Compound & System & Theory & Remark & Transition level above valence band of 3C-SiC (0/-1) [eV] \\
\hline
C_2O≡Si• center near the SiO$_{2}$/3C-SiC(001) interface & 0.7 Å into the 3C-SiC from interface 1 & HISS & one site in one model; one charge is only metastable; the same calculation in HSE06 failed its lab check & 3.37 \\